Calculated properties

* Fe2Al9 in #14, double counting: fixed, bands: pbesol, kelvin: 600: PBEsol+DMFT at 600 K with a fixed double counting, paramagnetic charge gap of the paramagnetic DMFT solution 0.0 eV, m*/m_DFT from DMFT 1.17, γ per formula unit (DMFT) 17.0 mJ/(mol K²), local magnetic moment at long times in dynamical mean-field theory 0.20 μ_B, largest single-axis instantaneous local moment from dynamical mean-field theory 1.61 μ_B
* Ta2VC2 in #166: DFT (r2SCAN) theoretical density 12.22 g/cm3, E_hull (compound itself excluded from the hull) 66 meV per atom, E_coh per atom 7.79 eV/atom, D(E_F) 0.32 per eV per atom
* ordered Sr0.4Ca0.6O in #59: DFT (r2SCAN) formation energy per atom -3.09 eV/atom
* Mg4Ni2MnO8 in #59: r2SCAN+U theoretical density 4.52 g/cm3
* NaBa2BiO in #123: r2SCAN+rVV10 theoretical density 6.01 g/cm3, E_hull (compound itself excluded from the hull) 13 meV per atom, E_coh per atom 3.90 eV/atom
* cotunnite-type ZrO2 in #62, (101) face: DFT (r2SCAN) γ_surf 1.38 J m-2 [observed: ZrO2 (amorphous): mean surface energy = 0.5 J/m² (surface in air, drop solution calorimetry)]
* TcTe2O6 in #113: DFT (r2SCAN) maximum on-site magnetic moment 1.41 μ_B, magnetization 0.00 T, lowest energy among non-FM spin configurations, referenced to FM -357 meV per magnetic atom
* Th2BC in #63, (111) face: DFT (r2SCAN) electron work function 2.54 eV
* Cu2MoO3 in #11: DFT (r2SCAN) cell volume per atom 12.9 Å³ per atom
* Na17Nd11Bi8O36 in Cm: r2SCAN+rVV10 cell volume per atom 15.4 Å³ per atom
* Mg3Ga2N4 in #15: DFT (r2SCAN) formation energy per atom -0.46 eV/atom
* GeO2 in #12: DFT (r2SCAN) formation energy per atom -1.71 eV/atom [observed: GeO2 (phase not stated): formation enthalpy = -580 kJ/mol (298 K)]
* Cs2Ca5ClF11 in Cmmm: r2SCAN, harmonic lowest Γ-point optical phonon frequency (r2SCAN, negative if imaginary) 18 1/cm, highest zone-centre mode frequency from r²SCAN, neglecting LO–TO splitting 455 1/cm, minimum r2SCAN phonon frequency at cell-doubling zone-boundary points (negative if imaginary) 10 1/cm, largest imaginary phonon frequency (r2SCAN, given as negative, 0 if none) 0 1/cm, upper limit of the r2SCAN phonon spectrum 461 1/cm, first moment of the normalized r2SCAN phonon density of states 221 1/cm
* MoO in #221: DFT (r2SCAN) cell volume per atom 11.7 Å³ per atom
* BaLaNbO5 in #14: DFT (r2SCAN) calculated smallest direct gap 3.02 eV
* Cr3O5 in #2: r2SCAN+U maximum on-site magnetic moment 2.41 μ_B, magnetization 0.00 T, lowest energy among non-FM spin configurations, referenced to FM -12 meV per magnetic atom